[LAK on r²SCAN geometries] amorphous In-Ga oxide (In:Ga = 1:5), Ga atom (with a share of the trapped electrons; neighbours O at 1.92, 1.93, 2.00 and 2.15 Å; nearest metal Ga at 2.44 Å; 1.85 Å from the defect) at an O vacancy (charge 0; the missing O was bonded to 3 Ga; nearest metals Ga at 1.5 Å, Ga at 1.8 Å, Ga at 2.1 Å, Ga at 3.2 Å and Ga at 3.5 Å) (remark: such values missed their lab check; a learned potential made the glass; the sign means little, as η is near 1): ⁷¹Ga quadrupolar coupling constant C_Q = -27.3 MHz, EFG asymmetry parameter η = 0.87
[HSE06 on r²SCAN geometries] a-Ga2O3, Ga atom (with a share of the trapped electrons; neighbours O at 1.99, 2.02, 2.13 and 2.26 Å; nearest metal Ga at 2.45 Å; 1.45 Å from the defect) at an O vacancy (charge 0; the missing O was bonded to 3 Ga; nearest metals Ga at 1.4 Å, Ga at 1.5 Å, Ga at 2.3 Å, Ga at 3.2 Å and Ga at 3.6 Å) (remark: such values missed their lab check; a learned potential made the glass): ⁷¹Ga quadrupolar coupling constant C_Q = -26.8 MHz, EFG asymmetry parameter η = 0.33
[LAK on r²SCAN geometries] In-Ga-Zn oxide (amorphous, 1:1:2 metal atomic ratio), Ga atom (bonded to 4 O at 1.81 to 1.89 Å) (the lower in coupling of 2 such), quenched sample no. 1, free of defects (remark: such values missed their lab check; a learned potential made the glass): ⁷¹Ga quadrupolar coupling constant C_Q = 13.9 MHz
[HSE06 on r²SCAN geometries] low-density non-crystalline InGaZnO4 (mass density 5.24 g/cm³), Ga atom (bonded to 4 O; 3.10 Å from the defect) at interstitial H (charge +1; as a hydroxyl; nearest metals In at 2.6 Å, In at 2.7 Å, Ga at 3.0 Å, Ga at 3.1 Å and Zn at 3.1 Å) (remark: such values missed their lab check; a learned potential made the glass; the sign means little, as η is near 1): ⁷¹Ga quadrupolar coupling constant C_Q = 24.2 MHz
[r²SCAN] amorphous In-Ga-Zn oxide (In:Ga:Zn = 2:1:3), Ga atom (bonded to 4 O; 3.16 Å from the defect) at interstitial H (charge -1; as H on metal; nearest metals Zn at 1.6 Å, Zn at 1.9 Å, Zn at 2.8 Å, Zn at 3.0 Å and In at 3.1 Å) (remark: such values missed their lab check; a learned potential made the glass; the structure isn't a minimum in HSE06; usually not the lowest form at this charge; the sign means little, as η is near 1): ⁷¹Ga quadrupolar coupling constant C_Q = -6.5 MHz, EFG asymmetry parameter η = 0.97
[HSE06 on r²SCAN geometries] In-Ga-Zn oxide (amorphous, 2:2:1 metal atomic ratio), Ga atom (bonded to 5 O at 1.89 to 2.00 Å), quenched sample no. 6, free of defects (remark: such values missed their lab check; a learned potential made the glass): ⁷¹Ga quadrupolar coupling constant C_Q = 21.2 MHz
[LAK on r²SCAN geometries] amorphous In-Ga-Zn oxide (In:Ga:Zn = 1:1:4), Ga atom (bonded to 4 O; 2.99 Å from the defect) at interstitial H (charge -1; as H on metal; nearest metals Zn at 1.7 Å, Zn at 1.7 Å, In at 2.8 Å, Ga at 3.0 Å and Zn at 3.4 Å) (remark: such values missed their lab check; a learned potential made the glass; usually not the lowest form at this charge; the sign means little, as η is near 1): ⁷¹Ga quadrupolar coupling constant C_Q = -6.1 MHz
[r²SCAN] a-GaZnO (Ga:Zn = 5:1), Ga atom (with a share of the trapped electrons; neighbours O at 1.88, 1.91 and 2.01 Å; nearest metal Ga at 2.64 Å; 1.57 Å from the defect) at an O vacancy (charge 0; the missing O was bonded to 3 Ga; nearest metals Ga at 1.6 Å, Ga at 1.6 Å, Ga at 2.3 Å, Ga at 3.3 Å and Ga at 3.7 Å) (remark: such values missed their lab check; a learned potential made the glass): ⁷¹Ga quadrupolar coupling constant C_Q = -22.4 MHz, EFG asymmetry parameter η = 0.82
[r²SCAN] In-Ga-Zn oxide (amorphous, 2:1:2 metal atomic ratio), Ga atom (bonded to 4 O; to 5 O without the defect; 3.05 Å from the defect) at an O vacancy (charge +2; the missing O was bonded to 2 In and 1 Zn; nearest metals In at 2.1 Å, In at 2.4 Å, Zn at 2.7 Å, Ga at 3.1 Å and Zn at 3.4 Å) (remark: such values missed their lab check; a learned potential made the glass): ⁷¹Ga quadrupolar coupling constant C_Q = 12.9 MHz, EFG asymmetry parameter η = 0.88
[r²SCAN] amorphous In-Ga-Zn oxide (In:Ga:Zn = 1:2:1), Ga atom (bonded to 4 O; 2.85 Å from the defect) at interstitial H (charge -1; as H on metal; nearest metals Zn at 1.6 Å, In at 1.9 Å, Ga at 2.8 Å, In at 2.9 Å and In at 2.9 Å) (remark: such values missed their lab check; a learned potential made the glass; usually not the lowest form at this charge): ⁷¹Ga quadrupolar coupling constant C_Q = 10.0 MHz, EFG asymmetry parameter η = 0.75
[HSE06 on r²SCAN geometries] In-Ga-Zn oxide (amorphous, 2:3:1 metal atomic ratio), Ga atom (bonded to 4 O; 3.98 Å from the defect) at an O vacancy holding one H (charge +1; as H on metal; the missing O was bonded to 2 In, 1 Ga and 1 Zn; nearest metals Ga at 1.8 Å, In at 2.1 Å, Zn at 2.5 Å, In at 2.5 Å and In at 3.6 Å) (remark: such values missed their lab check; a learned potential made the glass): ⁷¹Ga quadrupolar coupling constant C_Q = 13.0 MHz
[HSE06 on r²SCAN geometries] In-Ga-Zn oxide (amorphous, 1:4:1 metal atomic ratio), Ga atom (bonded to 5 O; to 6 O without the defect; 3.98 Å from the defect) at an O vacancy holding two H (charge 0; as two H on metals; the missing O was bonded to 3 Ga; nearest metals Ga at 1.8 Å, Ga at 2.0 Å, Ga at 2.4 Å, Ga at 2.8 Å and Zn at 3.2 Å) (remark: such values missed their lab check; a learned potential made the glass): ⁷¹Ga quadrupolar coupling constant C_Q = 14.7 MHz
[r²SCAN] amorphous In-Ga oxide (In:Ga = 1:1), Ga atom (bonded to 5 O at 1.88 to 1.94 Å), defect-free, quenched sample 3 (remark: such values missed their lab check; a learned potential made the glass): ⁷¹Ga quadrupolar coupling constant C_Q = 9.3 MHz, EFG asymmetry parameter η = 0.16
[LAK on r²SCAN geometries] a-InGaO (In:Ga = 3:1), Ga atom (bonded to 4 O at 1.82 to 1.86 Å) (the higher in coupling of 2 such), quenched sample no. 4, free of defects (remark: such values missed their lab check; a learned potential made the glass): ⁷¹Ga quadrupolar coupling constant C_Q = 14.0 MHz
[r²SCAN] In-Ga-Zn oxide (amorphous, 10:1:1 metal atomic ratio), Ga atom (with a share of the trapped electrons; neighbours O at 1.84, 1.89 and 1.92 Å; nearest metal In at 2.57 Å; 2.71 Å from the defect) at interstitial H (charge -1; as a hydroxyl; nearest metals In at 2.6 Å, Ga at 2.7 Å, In at 2.7 Å, In at 3.1 Å and Zn at 3.2 Å) (remark: such values missed their lab check; a learned potential made the glass; metals trap two of the electrons, and in HSE06 such forms are almost never as stable as charge +1; includes a lasting rearrangement of the glass): ⁷¹Ga quadrupolar coupling constant C_Q = -18.8 MHz, EFG asymmetry parameter η = 0.65
[LAK on r²SCAN geometries] a-InGaO (In:Ga = 2:1), Ga atom (bonded to 4 O; 2.31 Å from the defect) at interstitial H (charge +1; as a hydroxyl; nearest metals Ga at 2.3 Å, Ga at 2.5 Å, In at 2.7 Å, In at 3.1 Å and In at 3.3 Å) (remark: such values missed their lab check; a learned potential made the glass; includes a lasting rearrangement of the glass): ⁷¹Ga quadrupolar coupling constant C_Q = -19.5 MHz